DFT results

1. low-cristobalite SiO2(101) (single-silanol coverage: 4.9 nm⁻²), band of the C-C stretch of CH3 bonded to C (mixed with the rock of CH3 bonded to C; the lower in wavenumber of 2 such; 3 modes per cell) at the reacting site after the step O-H* + Hf(OEt)4 → O-Hf(OEt)3* + EtOH, 1.6 nm² supercell: r2SCAN+rVV10 (remark: not checked against measurements; the product may have lower forms) infrared intensity I⊥ (per cell, field perpendicular to the surface plane) 17 km/mol